Crystal  Space group  Case  Functional  Remark  Result
4H-SiC  -  Sc_{Si}, lowest formation energy configuration for each q  DFT (r2SCAN)  not checked against measurements  lowest principal value of the elastic dipole (positive if it expands the crystal) (charge -1, Fermi level at the valence band top) 12.9 eV; middle principal value of the elastic dipole (positive if it expands the crystal) (charge -1, Fermi level at the valence band top) 14.3 eV; highest principal value of the elastic dipole (positive if it expands the crystal) (charge -1, Fermi level at the valence band top) 14.3 eV
wurtzite AlN  P6₃mc  C_{Al}, lowest formation energy configuration for each q  DFT (r2SCAN)  not checked against measurements  lowest principal value of the elastic dipole (positive if it expands the crystal) (charge +1, Fermi level at the valence band top) -19.7 eV; middle principal value of the elastic dipole (positive if it expands the crystal) (charge +1, Fermi level at the valence band top) -19.7 eV; highest principal value of the elastic dipole (positive if it expands the crystal) (charge +1, Fermi level at the valence band top) -9.4 eV